DFT results

Formula  Space group  System  Method  Remark  net magnetization [μ_B/atom]
rhombohedral GdOF  -  -  PBEsol  -  2.33
CrHf2N3  P-3m1, trigonal  -  PW91  not the ground state  0.34
FeReAs  P-62m, hexagonal  -  PBE  -  0.09
Mn2CsP2  I4/mmm, tetragonal  -1.5% biaxial strain in the (110) plane  PBE  -  0.73
Fe3Co3Pd2Ni4  Cm  -  PW91  -  1.38
CuCl2  -  free-standing 2D crystal, +1.5% uniaxial strain in its plane, at right angles to a shortest lattice vector  WC  doubtful  0.04
CrP  Fm-3m, cubic  -  r²SCAN  -  1.47
HfFe2ZnO6  R3, rhombohedral  +0.75% shear strain between [0001] and [11-20]  PBE  -  0.00